Computed values

According to r²SCAN, WNiPt2 [Pmmm] (remark: metallic, and in good metals electrons carry most of the heat) has a Wiedemann–Franz estimate of the electron thermal conductivity in PBEsol at 300 K of 81 W/(m K), a Pugh's ratio B/G of 2.18, a longitudinal wave velocity of 5.03 km/s, a transverse elastic wave velocity vt of 2.68 km/s, a mean sound speed of 3.00 km/s, a ΘD of 369 K and a minimum lattice thermal conductivity of 0.99 W/(m K).